Computed values

Sb4Se3S3 (space group Cm) by PET-OMAD-S (machine-learned potential) (remark: doubtful: it includes the strain energy of another functional's geometry) → enthalpy of formation -0.24 eV/atom
TiSi, (010) film, about 8 Å thick, with Ta for the outermost Ti by GGA-PBEsol → mean NN distance 2.623 Å, z_max − z_min of the atomic positions 6.371 Å, substituent–host nearest-neighbor distance in the film 2.623 Å
Mo3SSe3Te2, neutral Se monovacancy (site 2 of 3) in a sheet, 27-atom cell by revPBE (remark: doubtful) → electron affinity 4.21 eV
La6In2CO (space group P4/mmm), Ba substituting for La (next to 2 C), 3.33% Ba by RPBE → average DOS within approximately ±0.4 eV of the Fermi level 0.655 states/eV per atom
alpha-GaLiO2, (11-20) facet, 7.2 Å film by GGA-PBE → VBM depth below vacuum 5.75 eV
CV2 (space group #164), (10-10) facet, 7.5 Å film by GGA-PBE → work function φ 2.78 eV
As2Cd2Eu (space group #164), (0001) facet, 21.3 Å film by GGA-PBEsol → mean NN distance 2.747 Å, film thickness measured between the outermost atomic centers 18.85 Å, separation of the closest pair of atoms 2.610 Å
ordered Mg0.25Zn0.75O (space group #166), (11-20) facet, 6.1 Å film by GGA-PBE → γ_surf 1.45 J/m2